Computed values

We ran r2SCAN on orthorhombic AmPt (space group #63) and found that its ρλ product along the least favorable axis is 21.7 ×10⁻¹⁶ Ω m² and its spin polarization of the current is -46 %.

When Co2FeGa (space group P4/mmm) is calculated with r2SCAN, the ρλ product along the least favorable axis is 326 ×10⁻¹⁶ Ω m².